Simulation summary

GW (G0W0 from r2SCAN) predicts that YAl(BO3)2 (No. 148) has a calculated energy band gap of 8.81 eV.

VASP (PBE) predicts that NV⁻ in 3C-SiC with side C at (+2, +1, 0)% strain has a zero-field splitting D of 1388 MHz, a rhombic zero-field splitting parameter E of 508 MHz and an a_iso(¹³C) at C1 of 40.5 MHz.

r2SCAN predicts that RbKBi2O6 (No. 5) has a total magnetic moment per atom of 0.00 μB per atom.

r2SCAN predicts that AcRuGa2 (Cmcm) has a formation energy from the elements of -0.57 eV atom⁻¹.